Computed values

| formula | space group | case | functional | calculated band gap [eV] |
|---|---|---|---|---|
| (110) Li2CaBr4 surface | C2/m | 8.1 Å slab | r²SCAN+D3(BJ) | 5.17 |
| ZrTi3O8 | Cm | - | HSE06 | 4.56 |
| NdAlH6 | R-3m | (11-20) surface, 6.3 Å film | HSE06 | 3.36 |
| UBC | Cmcm | - | PBEsol+SOC | 0.00 |
| Ru2Co2NiSi10 | - | thin film exposing the (110) face, around 9 Å in thickness, indices relative to the ordered structure's axes, outermost Co exchanged for Ir | HSE06 | 0.00 |
| (100) Nb3N surface | Pnma | 8.2 Å slab | HSE06 | 0.00 |
| (001) Pt4Cu5 surface | I4/mmm | 3.8 Å slab | r²SCAN+SOC | 0.00 |
| ScZnIn2 | Cmcm | (001) surface, 12.4 Å film | PBEsol | 0.00 |